* BaCaCuF6 in Imma: DFT (r2SCAN) hole mass (along b) 21 m_e
* NiGa2VO6 in C2/c: r2SCAN+U hole mass (at 26° from [10−1]) 32 m_e
* ordered Nd2Zr1.5Ti0.5O7 in R-3m: DFT (r2SCAN) hole mass (in the ab plane) 1.8 m_e, hole mass (along c) 1.0 m_e
* La2Si2O7 in P21/c: DFT (r2SCAN) hole mass (at 14° from the normal to the ab plane) 3.5 m_e, hole mass (at 14° from a) 3.7 m_e, hole mass (along b) 3.8 m_e